Calculated properties

According to TM, trigonal AuSnAs (space group P3m1, trigonal) has a volume of 21.1 Å³/atom.

According to PBEsol, tetragonal LuScCu$_{2}$O$_{2}$Te$_{2}$ (space group P4mm, tetragonal) (fixed LuScCu$_{2}$O$_{2}$Se$_{2}$ cell) (remark: without LO-TO splitting) has an ω$_{max}$(Γ) of 567 1/cm.

At the HSE12 level, CdI2-type tin diselenide (ε_[1$\bar{1}$00] = +1.5%, uniaxial) shows a theoretical smallest valence-to-conduction band gap at the same k-point of 2.029 eV. Measurements on unstrained SnSe2 (CdI2 type (C6), P-3m1) find a smallest direct gap of 1.62 eV (direct transition, optical absorption).

At the DD-r²SCANH level, rhombohedral ZnLaLuSiO$_{6}$ (space group R3, rhombohedral) shows a theoretical smallest valence-to-conduction band gap at the same k-point of 7.602 eV.

At the PBEsol level, tetragonal Hf$_{5}$BN$_{4}$ (space group I4/m, tetragonal) shows a lowest optical phonon frequency at Γ (imaginary shown as negative) of 127.2 1/cm.

At the PBEsol level, monoclinic Nb$_{3}$Al$_{5}$As (space group C2, monoclinic) (remark: without LO-TO splitting) shows an ω$_{max}$(Γ) of 359 1/cm.

At the r²SCAN+SOC level, tetragonal Th$_{4}$N$_{4}$BrF$_{3}$ (space group I4mm, tetragonal) shows an electron band mass of 0.95 m0.

At the LDA level, TiIrCo2 (space group P4/mmm) (on the lattice of TiIrPt2) shows a theoretical bandgap energy of 0.00 eV.

According to PBEsol, tetragonal Hf$_{2}$Co (space group I4/mcm, tetragonal) has a lowest optical phonon frequency at Γ (imaginary shown as negative) of 72.67 1/cm.

According to r²SCAN+D3(BJ)-ATM, indium vanadate-III has an E$_{f}$ of -2.29 eV per atom.

At the r2SCAN level, orthorhombic KSnH (space group Ama2, orthorhombic) (remark: without LO-TO splitting) shows an ω$_{max}$(Γ) of 1529 1/cm.

According to PBEsol, CuHg2GaTe4 (space group I-4) has a lowest optical phonon frequency at Γ (imaginary shown as negative) of 28.40 1/cm and a basal-plane (⊥ c) lattice thermal conductivity at T = 300 K of 2.035 W m-1 K-1.

At the r2SCAN level, orthorhombic Fe$_{2}$Co$_{2}$Ni$_{3}$Pt (space group Fmmm, orthorhombic) shows an E$_{f}$ of -0.15 eV per atom.

At the HSE12 level, Cd3HgSe2Te2 (space group P3m1) shows a volume of 32.0 Å³/atom.

At the PBEsol level, rhombohedral SrMgIrGa (space group R3m, rhombohedral) shows an E$_{f}$ of -0.35 eV per atom.

At the HSE06 level, tetragonal BaSrMg$_{2}$ (space group P4/mmm, tetragonal) shows a volume of 39.7 Å³/atom.